DFT results

Crystal  Space group  System  Functional  Mean Se 3d5/2 BE (with core hole) [eV]  Site-to-site spread in Se 3d5/2 binding energy (max − min) [eV]
Al2Br2ScSe3  P-3m1, #164  element: Se  r2SCAN, with a core hole  53.80  2.46